Simulation summary

Q: What does PBEsol on r²SCAN+rVV10 geometries give for anatase-phase TiO2 in which 2 Ga and 1 W replace Ti atoms in a cell of 16 formula units (lowest arrangement found, stress-free, space group P-4m2, the ideal anatase cell's axes a ≤ b) (remark: not checked against measurements)?
A: The a-axis Born effective charge averaged over the W atoms is 6.80 e, the bb component of the Born effective charge tensor averaged over W sites is 6.80 e, the average Born effective charge of W along the c axis is 7.52 e, the a-axis Born effective charge averaged over the O atoms is -3.06 e, the bb component of the Born effective charge tensor averaged over O sites is -3.06 e and the average Born effective charge of O along the c axis is -2.70 e.

Task: estimate the HSE06 ΔSCF on r²SCAN+rVV10 geometries result for a C atom (in C3H8N; bonded to 2 H, N and C) of the adsorbed product of the step Hf(NEtMe)4 → Hf(NEtMe)3* + NEtMe* on pristine wurtzite ZnO(10-10) (coverage 0.75 per nm²) (remark: its lab check passed, but had no case like this; the product may have lower forms).
Answer: C 1s core ionization energy (relative to the vacuum level of the surface with no adsorbate, calibrated using one experimental peak) 290.16 eV

Task: estimate the r²SCAN+rVV10 result for a vacuum-separated ZrO2 (111) slab containing 5 cation planes and constructed from the cubic structure (space group Fm-3m) (at -3% biaxial strain, bare, held to its symmetry) (remark: not checked against measurements).
Answer: bulk stress σxx at the same strain (x along the 6.97 Å in-plane cell edge, tension positive) -10.34 GPa, σyy of the identically strained bulk (in-plane y ⊥ 6.97 Å lattice vector, tensile > 0) -10.36 GPa and absolute in-plane shear stress of the equally strained bulk along the 6.97 Å lattice vector 0.03 GPa

Q: What does r2SCAN meta-GGA give for an O atom (bonded to 1 In and 3 Ga; 3.93 Å from the defect) at interstitial H (charge +1; as a hydroxyl; nearest metals Ga at 2.5 Å, Ga at 2.6 Å, In at 2.7 Å, Ga at 2.7 Å and In at 2.9 Å) in amorphous indium-gallium oxide (1:2 In:Ga) (remark: such values missed their lab check; a learned potential made the glass; includes a lasting rearrangement of the glass)?
A: The C_Q (e²qQ/h) of ¹⁷O is 3.52 MHz and the asymmetry parameter of the nuclear quadrupole interaction is 0.64.

Q: What does HSE06-D3(BJ)//r²SCAN+rVV10 give for the reaction O-H* + SiH(NMe2)3 → O-SiH(NMe2)2* + HNMe2 (SiH(NMe2)3 = tris(dimethylamino)silane) at a full inhibitor layer of (dimethylamino)trimethylsilane (bound by SiMe3(NMe2) + H* → SiC3H9* + C2H7N; 2.8 per nm²) on a-SiO2 with an OH site density of 4.1 sites/nm² (1.45 nm² cell) (remark: not checked against measurements; one patch of a glass that a learned potential made; the slab has a lower form)?
A: The reaction energy between isolated reactants and isolated products is 0.39 eV.

Q: What does scalar-relativistic PBE0 give for a system of two uncharged H atoms in free space (lowest electronic state found, relative to the separate atoms) (remark: not checked against measurements)?
A: The interatomic potential at 0.25 Å is 15.70 eV, the interatomic potential at 0.3 Å is 8.446 eV, the interatomic potential at 0.35 Å is 3.827 eV, the interatomic potential at 0.4 Å is 0.796 eV, the interatomic potential at 0.45 Å is -1.220 eV and the interatomic potential at 0.5 Å is -2.562 eV.

Task: estimate the transition-state theory on r²SCAN+rVV10 with PBEsol's prefactor result for a single W adatom at a B step (with a triangular microfacet) of Rh(111) (remark: this method missed its lab check on barriers; the adatom is metastable, as it's lower once it enters or rearranges the surface; the slab's magnetism may be an artefact; the prefactor is assumed, and may be tenfold off; only a scale, as the barrier is under 3 kT).
Answer: exchange rate per path for step descent at 25 °C 2.3e+11 s⁻¹, exchange rate per path for step descent at 100 °C 3.8e+11 s⁻¹, exchange rate per path for step descent at 250 °C 6.7e+11 s⁻¹ and exchange rate per path for step descent at 400 °C 9.1e+11 s⁻¹

Task: estimate the r2SCAN meta-GGA result for an O atom (bonded to 1 In, 1 Ga and 2 Zn; 3.00 Å from the defect) at an O vacancy (charge 0; the missing O was bonded to 1 Ga and 2 Zn; nearest metals Ga at 1.5 Å, Zn at 1.6 Å, Zn at 2.6 Å, Ga at 2.9 Å and Zn at 3.7 Å) in amorphous In-Ga-Zn oxide (In:Ga:Zn = 1:3:6) (remark: such values missed their lab check; a learned potential made the glass; includes a lasting rearrangement of the glass).
Answer: C_Q (e²qQ/h) of ¹⁷O 4.43 MHz and asymmetry parameter of the nuclear quadrupole interaction 0.36

Task: estimate the DFT-LDA result for P42/nmc tetragonal Hf0.5Zr0.5O2, Sm on 18.8% of cation sites, compensating O vacancies on 4.69% of O sites (stress-free, one quasi-random Hf13Zr13Sm6O61 cell) (remark: not checked against measurements; the tetragonal cell is distorted, and is tetragonal only on average; nearer to cubic than to tetragonal).
Answer: shortest pseudocubic lattice parameter 5.103 Å, intermediate pseudo-cubic cell parameter 5.106 Å and longest cell edge in the pseudocubic setting 5.107 Å

Q: What does TASK give for interstitial H near the interface of amorphous Al2O3 on β-Ga2O3(-201) (1.2 Å into the amorphous Al2O3 from interface 2, bonded to 1 O at charge +1, bonded to 1 Ga at charge -1) (remark: one site in one model; the same calculation in HSE06 missed its lab check)?
A: The E(+1/-1) − EV(β-Ga2O3) is 3.33 eV.

Q: What does DFT (PBEsol) give for the band of the symmetric C-H stretch of CH2 bonded to C and N (one mode per cell) at the reacting site after the step Si-H* + Hf(NEtMe)4 → Si-Hf(NEtMe)3* + HNEtMe on hydrogen-terminated silicon (100)-(2×1) with one hydrogen atom at each end of every dimer (1.2 nm² cell) (remark: the product may have lower forms)?
A: The average bond length for the stretching mode is 1.121 Å.

Q: What does HSE06 hybrid DFT give for a defect pair of hydrogen at an interstitial site and hydrogen at an interstitial site in CaF2 (space group Fm-3m, #225) (in its lowest form at each charge) (remark: the pair may not be bound; an unsure charge correction; not checked against measurements)?
A: The Ω_rel for q = +2 with EF at the valence-band maximum is 18.1 Å³ and the relaxation volume ΔV_rel of the +2 charge state, Fermi energy at the conduction band edge is 42.5 Å³.

Task: estimate the r2SCAN meta-GGA result for an ordered alloy with magnesium at a site fraction x = 1/8 on the aluminum sublattice of AlN (space group P63mc, #186) (wurtzite structure, neutral Al7MgN8 cell of symmetry P3m1, in shear on (10-10) along [-12-10], other stresses relaxed).
Answer: τ_true(γ = 21%) 14.9 GPa, τ_true(γ = 22.8%) 14.8 GPa and τ_true(γ = 24.5%) 14.1 GPa

Q: What does RPBE//rev-vdW-DF2 give for the reaction 15 CuAl2(s) + Al(CH3CH(CH2)CH3)3(g) → 4 Al4C3(s) + 15 CuAl(s) + 27/2 H2(g) (remark: this method missed its lab check, putting depositions too far uphill)?
A: The ΔE_elec of reaction is 4.14 eV, the reaction free energy at 200 °C with each gas at 1 bar is -4.71 eV, the reaction free energy at 300 °C with each gas at 1 bar is -5.93 eV and the reaction free energy at 400 °C with each gas at 1 bar is -7.16 eV.

Q: What does r²SCAN-D4//ωB97X-D3(BJ) give for the dissociative attachment process e + SiH3(SH) → H + SiH2(SH)⁻ in the gas phase (remark: not checked against measurements)?
A: The 0 K thermochemical threshold energy is 2.04 eV.

Q: What does r2SCAN meta-GGA give for Sn on Ga's site next to a vacancy of N in wurtzite GaN (space group P63mc) (charge 0) (remark: such values missed their lab check)?
A: The ΔEB(N 1s) w.r.t. perfect bulk (initial-state approx., 1 atom, 3.6 Å from defect center) is 0.11 eV, the ΔEB(N 1s) w.r.t. perfect bulk (initial-state approx., 1 atom, 3.7 Å from defect center) is 0.26 eV and the ΔEB(N 1s) w.r.t. perfect bulk (initial-state approx., 1 atom, 3.9 Å from defect center) is -0.26 eV.

Task: estimate the ωB97M-V//ωB97X-D3(BJ) result for gaseous TaCl3(OH) (name: trichloro(hydroxo)tantalum) (remark: spin-contaminated).
Answer: E(anion//anion) − E(anion//neutral) -0.69 eV

Q: What does HSE06 on r²SCAN geometries give for an O atom (bonded to 3 Ga; 3.69 Å from the defect) at interstitial H (charge +1; as a hydroxyl; nearest metals Ga at 2.5 Å, Ga at 2.6 Å, In at 2.7 Å, In at 2.8 Å and In at 2.9 Å) in amorphous In-Ga oxide (In:Ga = 2:1) (remark: such values missed their lab check; a learned potential made the glass)?
A: The C_Q (e²qQ/h) of ¹⁷O is 5.52 MHz.

Task: estimate the HSE06 on r²SCAN geometries result for an O atom (neighbours Zn at 1.93 Å (which has 4 O), Ga at 1.99 Å (5 O), In at 2.15 Å (5 O), In at 2.21 Å (4 O); 3.57 Å from the defect) at an O vacancy holding one H (charge 0; as H on metal; the missing O was bonded to 1 In and 2 Ga; nearest metals Ga at 1.9 Å, In at 2.6 Å, Ga at 2.7 Å, In at 3.0 Å and In at 3.6 Å) in amorphous InGaZnO_x (In/Ga/Zn molar ratio 1/2/1) (remark: a learned potential made the glass; this form is never the stable one in HSE06).
Answer: spin-up minus spin-down s-electron count in the atomic PAW sphere 0.007 electrons and on-site p spin magnetisation within the PAW radius 0.053 electrons

Task: estimate the r2SCAN meta-GGA result for a Ga atom (bonded to 4 O; 3.94 Å from the defect) at an O vacancy (charge 0; the missing O was bonded to 2 In and 1 Ga; nearest metals In at 1.7 Å, In at 1.8 Å, Ga at 2.4 Å, Ga at 3.5 Å and In at 3.7 Å) in amorphous InGaZnO4 (cooled at 270 K/ps) (remark: not checked against measurements; a learned potential made the glass; includes a lasting rearrangement of the glass; with the core hole its sign may differ).
Answer: initial-state chemical shift of the Ga 1s binding energy from its mean in the defect-free film -0.19 eV and initial-state contribution to the Ga 1s binding energy shift, referenced to the same atom with no defect present -0.04 eV

Task: estimate the r²SCAN+rVV10//rev-vdW-DF2 result for the CH3O adlayer on the Si-terminated NbSi2(10-12) surface (1.53 nm² cell) (remark: not checked against measurements; the surface itself rearranges; may be far too high, as forms that rebuild the surface were set aside).
Answer: average formation energy per adsorbate at a coverage of 12.4 nm⁻², relative to gas-phase CH4, H2O and H2 0.58 eV and average formation energy per adsorbate at a coverage of 13.0 nm⁻², relative to gas-phase CH4, H2O and H2 0.69 eV

Q: What does PBE0-D3(BJ) give for gaseous WOBr2 (remark: a ground state's spin is unsure)?
A: The energy of the broken-symmetry singlet relative to the triplet is 17.2 kJ/mol.

Q: What does r2SCAN meta-GGA give for an O atom (bonded to 1 In and 3 Zn at 1.97 to 2.14 Å) in amorphous InGaZnO_x (In/Ga/Zn molar ratio 2/1/3) (defect-free, quenched sample 2) (remark: such values missed their lab check; a learned potential made the glass; the sign means little, as η is near 1)?
A: The C_Q (e²qQ/h) of ¹⁷O is 2.71 MHz and the asymmetry parameter of the nuclear quadrupole interaction is 0.90.

Task: estimate the ωB97M-V//ωB97X-D3(BJ) result for gaseous BCl(SMe) (name: chloro(methanethiolato)boron) (remark: not checked against measurements).
Answer: adiabatic EA 1.15 eV

Q: What does r²SCAN+rVV10//rev-vdW-DF2 give for the decomposition of adsorbed SiHN(C(CH3)(NCH3))(CH3) to adsorbed SiN(C(CH3)(NCH3))(CH3) and adsorbed H over Ru(0001) (remark: the same calculation in rev-vdW-DF2 missed its lab check)?
A: The forward activation barrier from the adsorbed reactant is 0.26 eV.

Q: What does optB86b-vdW give for a heterostructure of GaSe-type monolayer AlS on polar monolayer α-In2Se3 (2×2 on √3×√3 cells, rotated by 30°, the polar layer strained to fit, the polar layer's dipole towards GaSe-type AlS, which lies on its fourfold side) (remark: not checked against measurements)?
A: The conduction band offset (GaSe-type AlS's edge minus the polar layer's) is 0.263 eV and the conduction band edge of GaSe-type AlS relative to the vacuum below the polar layer is -5.479 eV.

Task: estimate the optB88-vdW//rev-vdW-DF2 result for CH3 adsorbed on Al-terminated RuAl(100) (remark: the same calculation in rev-vdW-DF2 missed its lab check).
Answer: adsorption energy E_ads (negative = bound) -2.38 eV and ΔEf [CH4(g)/H2(g) reference] 0.03 eV

Task: estimate the ωB97M-V/SMD//B3LYP-D4 result for the aqueous oxidation of the Ge-Ge bond of GeH2(OH)-GeH3 (a cluster model of germanium) by H2O2 (3 further explicit waters, etchant at 1 mol/L, multistep oxidation) (remark: this method missed its lab check).
Answer: Gibbs free energy of association of the separated reactants into the reactant complex at 25 °C 20.9 kJ mol⁻¹, Gibbs energy of the addition intermediate at 25 °C measured from the isolated reactants 97.4 kJ mol⁻¹, TS2 free energy at 25 °C referenced to infinitely separated reactants (Ge-O bond making, Ge-Ge and O-O bond breaking) 148.3 kJ mol⁻¹ and product-complex free energy at 25 °C, referenced to the free reactants -353.6 kJ mol⁻¹

Task: estimate the r²SCAN+rVV10 result for Sn-doped t-Hf0.5Zr0.5O2 (P42/nmc, 37.5% Sn on cation sites) (stress-free, one quasi-random Sn12Hf10Zr10O64 cell) (remark: the tetragonal cell is distorted, and is tetragonal only on average; the cell is held, and may deform if free).
Answer: effective polar vibrational mode frequency 196 cm^-1

Q: What does DFT (PBEsol) give for polar orthorhombic (Pca21) HfO2 with Mg on 6.25% of the cation sites and compensating vacancies on 3.12% of the O sites ((111) film at 0% biaxial strain, one quasi-random Hf30Mg2O62 cell, single domain, axis 1 the long one and 3 along the polarization as counted from fluorite) (remark: not checked against measurements)?
A: The piezoelectric tensor component e33 is -0.93 C/m2, the piezoelectric tensor component e31 is -0.93 C/m2, the piezoelectric tensor component e32 is -1.07 C/m2, the piezoelectric tensor component e15 is -0.05 C/m2 and the piezoelectric tensor component e24 is 0.64 C/m2.

Task: estimate the r2SCAN meta-GGA result for an O atom (bonded to 1 In, 1 Ga and 1 Zn; to 1 In, 1 Ga and 2 Zn without the defect; 3.25 Å from the defect) at interstitial H (charge -1; as a hydroxyl; nearest metals Ga at 2.4 Å, Zn at 2.6 Å, In at 2.8 Å, In at 2.9 Å and Ga at 3.2 Å) in amorphous InGaZnO_x (In/Ga/Zn molar ratio 1/4/1) (remark: not checked against measurements; a learned potential made the glass; metals trap two of the electrons, and in HSE06 such forms are almost never as stable as charge +1; without the cell's charged background, about 0.2 eV higher per unit of positive charge; with the core hole its sign may differ).
Answer: initial-state chemical shift of the O 1s binding energy from its mean in the defect-free film -0.29 eV and initial-state contribution to the O 1s binding energy shift, referenced to the same atom with no defect present -0.15 eV

Task: estimate the B3LYP-D4/C-PCM result for the second intermediate in the aqueous cleavage of the Si-N bond of Si(OSiH3)2(OH)-NHSiH3 (a cluster model of silicon oxynitride) by water (helped by H3PO4) (3 further explicit waters, etchant at 1 mol/L, associative path; at this point: adduct).
Answer: silicon–nitrogen separation along the bond to the leaving group 2.040 Å